Q: What does HSE06 on r2SCAN geometries give for an In atom (bonded to 6 O; 3.45 Å from the defect) at interstitial H (charge -1; as a hydroxyl; nearest metals Zn at 2.6 Å, In at 2.6 Å, In at 2.7 Å, In at 2.8 Å and In at 2.8 Å) in amorphous ternary oxide containing indium and zinc in a mole ratio of 5 to 1 (remark: such values missed their lab check, which had only other elements; a learned potential made the glass; it may ionize in a larger cell; metals trap two of the electrons, and in HSE06 such forms are almost never as stable as charge +1; includes a lasting rearrangement of the glass; the sign means little, as η is near 1)?
A: The quadrupole coupling C_Q of ¹¹⁵In is 153 MHz.

Q: What does RPBE//r2SCAN+rVV10 give for the etch step (*Cl)2(*O)2(*OH)3YCl → the surface without it + YCl3(g) (YCl3 leaving; once the site has reacted with 3 HCl) on clean bixbyite Y2O3(111) surface (computational cell spanning 1.94 nm² in the surface plane) (remark: not checked against measurements; it's only for a move to another site)?
A: The reaction energy (to the adsorbed products, before desorption) is 0.25 eV.

Task: estimate the LDA result for perovskite SrZrO3 with 4 Zr replaced by Hf in a supercell of 8 formula units (unstressed P-1 structure, one quasi-random configuration, a ≤ b ≤ c in pseudocubic notation) (remark: not checked against measurements).
Answer: lattice constant a 4.038 Å, lattice constant b 4.050 Å, lattice constant c 4.050 Å, volume per formula unit 66.23 Å³, mean bond angle at the anions that join octahedra 154.8 degrees and largest deviation of a cell angle from 90° 0.5 degrees

Q: What does RPBE//rev-vdW-DF2 give for splitting of chemisorbed SiCl2I2 into adsorbed SiCl2I and an iodine adatom on Si-terminated Mo5Si3(110) (remark: not checked against measurements)?
A: The reaction energy (each species adsorbed separately) is -1.08 eV.